Calculated properties

We ran HSE06 on Hf₂Ge (hafnium germanide) [I4/mcm] and found that its formation energy from the elements is -0.74 eV per atom. We ran r²SCAN on Bi₄O₇ (bismuth oxide) [P1̄] and found that its formation energy from the elements is -1.20 eV per atom.